First-principles data

Ir2NiMn (I4/mmm, No. 139) | r²SCAN | partial DOS of Mn 3d states at E_F per eV and Mn atom 0.42 | partial DOS of Ni 3d states at E_F per eV and Ni atom 0.75 | partial DOS of Ir 5d states at E_F per eV and Ir atom 0.77
Al2CuCa (Cmcm, No. 63) | r²SCAN | partial DOS of Ca 3d states at E_F per eV and Ca atom 0.41 | partial DOS of Cu 3d states at E_F per eV and Cu atom 0.059 | partial DOS of Al 3p states at E_F per eV and Al atom 0.34
Sn2Ga3CuCa3 (P-62m, No. 189) | r²SCAN | partial DOS of Ca 3d states at E_F per eV and Ca atom 0.18 | partial DOS of Cu 3d states at E_F per eV and Cu atom 0.068 | partial DOS of Ga 4s states at E_F per eV and Ga atom 0.066 | partial DOS of Ga 4p states at E_F per eV and Ga atom 0.20 | partial DOS of Sn 5s states at E_F per eV and Sn atom 0.020 | partial DOS of Sn 5p states at E_F per eV and Sn atom 0.25
RhCa2Ba (Cmcm, No. 63) | r²SCAN | partial DOS of Ba 5d states at E_F per eV and Ba atom 0.80 | partial DOS of Ca 3d states at E_F per eV and Ca atom 0.33 | partial DOS of Rh 4d states at E_F per eV and Rh atom 0.25
GaNb6Sb (Pm-3, No. 200) | r²SCAN | partial DOS of Nb 4d states at E_F per eV and Nb atom 1.35 | partial DOS of Ga 4s states at E_F per eV and Ga atom 0.034 | partial DOS of Ga 4p states at E_F per eV and Ga atom 0.46 | partial DOS of Sb 5s states at E_F per eV and Sb atom 0.029 | partial DOS of Sb 5p states at E_F per eV and Sb atom 0.20
AlGaIrCo (F-43m, No. 216) | r²SCAN | partial DOS of Co 3d states at E_F per eV and Co atom 0.33 | partial DOS of Ir 5d states at E_F per eV and Ir atom 0.24 | partial DOS of Ga 4s states at E_F per eV and Ga atom 0.012 | partial DOS of Ga 4p states at E_F per eV and Ga atom 0.12 | partial DOS of Al 3p states at E_F per eV and Al atom 0.11
Nb2CoIr5 (Amm2) | r²SCAN | partial DOS of Nb 4d states at E_F per eV and Nb atom 0.23 | partial DOS of Co 3d states at E_F per eV and Co atom 0.43 | partial DOS of Ir 5d states at E_F per eV and Ir atom 0.36
Sc2Cu4Ga3 (Cmce) | r²SCAN | partial DOS of Sc 3d states at E_F per eV and Sc atom 1.04 | partial DOS of Cu 3d states at E_F per eV and Cu atom 0.12 | partial DOS of Ga 4s states at E_F per eV and Ga atom 0.043 | partial DOS of Ga 4p states at E_F per eV and Ga atom 0.39
SnRuLa (Pnma, No. 62) | r²SCAN | partial DOS of La 5d states at E_F per eV and La atom 0.50 | partial DOS of La 4f states at E_F per eV and La atom 0.083 | partial DOS of Ru 4d states at E_F per eV and Ru atom 0.71 | partial DOS of Sn 5s states at E_F per eV and Sn atom 0.039 | partial DOS of Sn 5p states at E_F per eV and Sn atom 0.52
Zn3Zr (Pmmn, No. 59) | r²SCAN | partial DOS of Zr 4d states at E_F per eV and Zr atom 1.52 | partial DOS of Zn 3d states at E_F per eV and Zn atom 0.017
CoFe3 (Cmcm, No. 63) | r²SCAN | partial DOS of Fe 3d states at E_F per eV and Fe atom 0.25 | partial DOS of Co 3d states at E_F per eV and Co atom 0.17
Zn4ScGd (P6/mmm, No. 191) | r²SCAN | partial DOS of Gd 5d states at E_F per eV and Gd atom 1.19 | partial DOS of Gd 4f states at E_F per eV and Gd atom 0.030 | partial DOS of Sc 3d states at E_F per eV and Sc atom 0.95 | partial DOS of Zn 3d states at E_F per eV and Zn atom 0.011
InNi4Y (F-43m, No. 216) | r²SCAN | partial DOS of Y 4d states at E_F per eV and Y atom 0.23 | partial DOS of Ni 3d states at E_F per eV and Ni atom 0.75 | partial DOS of In 5s states at E_F per eV and In atom 0.052 | partial DOS of In 5p states at E_F per eV and In atom 0.36
Ga2InIr2NiZr3 (Amm2, No. 38) | r²SCAN | partial DOS of Zr 4d states at E_F per eV and Zr atom 0.46 | partial DOS of Ni 3d states at E_F per eV and Ni atom 0.32 | partial DOS of Ir 5d states at E_F per eV and Ir atom 0.46 | partial DOS of In 5s states at E_F per eV and In atom 0.015 | partial DOS of In 5p states at E_F per eV and In atom 0.33 | partial DOS of Ga 4s states at E_F per eV and Ga atom 0.017
NbMnRuSn (F-43m) | r²SCAN | partial DOS of Nb 4d states at E_F per eV and Nb atom 0.56 | partial DOS of Mn 3d states at E_F per eV and Mn atom 0.72 | partial DOS of Ru 4d states at E_F per eV and Ru atom 0.52 | partial DOS of Sn 5s states at E_F per eV and Sn atom 0.024 | partial DOS of Sn 5p states at E_F per eV and Sn atom 0.11
Fe3W(PO4)6 (R3) | r2SCAN+U | partial DOS of Fe 3d states at E_F per eV and Fe atom 0.052 | partial DOS of W 5d states at E_F per eV and W atom 0.010 | partial DOS of P 3p states at E_F per eV and P atom 0.005 | partial DOS of O 2p states at E_F per eV and O atom 0.24